Calculated properties

Formula, System, Method, Remark, ¹⁷O quadrupolar coupling constant C_Q [MHz]
a-InGaZnO4, "O atom (bonded to 2 In and 1 Zn; 3.52 Å from the defect) at an O vacancy holding one H (charge -1; as H on metal; the missing O was bonded to 1 In, 1 Ga and 1 Zn; nearest metals In at 1.8 Å, Zn at 1.9 Å, Ga at 2.1 Å, In at 2.7 Å and In at 3.5 Å)", HSE06 on r²SCAN geometries, "such values missed their lab check; a learned potential made the glass; it may ionize in a larger cell; metals trap two of the electrons, and in HSE06 such forms are almost never as stable as charge +1", 4.91